{"formula": "MnCoNi6", "sg": "P4/mmm", "xc": "SCAN", "electronic DOS in a window of about ±0.2 eV centered on the Fermi energy [states/eV per atom]": 0.603, "spin polarization ratio near the Fermi energy [%]": -47.54, "largest single-site spin moment (m_max) [μ_B]": 3.512}